Calculated properties

[DFT-PBEsol] Ni2 Pt1 Y3 in No. 123: min. optical phonon freq. at Γ (imag. as negative) = 57.74 cm-1
[DFT-r2SCAN] Al1 B1 Ga4 N6 in No. 146, -1% [0001] uniaxial strain: atomic volume = 10.1 Å^3/atom